r2SCAN+rVV10 predicts that the band of the C-H stretch of CH bonded to two C and Ru (the lower in wavenumber of 2 such; 3 modes per cell) at the reacting site after the step Ru(chd)(CO)3 → Ru(chd)(CO)2* + CO (chd = 1,3-cyclohexadiene) on Q³ α-cristobalite SiO2(101) surface (4.9 SiOH nm⁻²) (1.6 nm² cell) (remark: such values missed their lab check in r2SCAN+rVV10; the product may have lower forms) has an intensity-weighted average harmonic wavenumber of 3121 cm^-1, a Morse-corrected vibrational frequency of 2991 cm^-1 and a harmonic vibrational frequency upon H-to-D isotopic substitution of 2301 cm^-1.
PBEsol predicts that the band of the Si-Cl stretch of Cl bonded to Si (mixed with the symmetric Mo-Si stretch of Si bonded to Cl and three Mo; one mode per cell) at the reacting site before the step SiH2Cl* → SiH2* + Cl* (earlier: SiH2Cl2 dissociates at its bond to Cl) on pristine Mo(110) slab (1.1 nm² cell) (remark: such values missed their lab check in r2SCAN+rVV10) has a band position (harmonic approximation) of 577 cm^-1.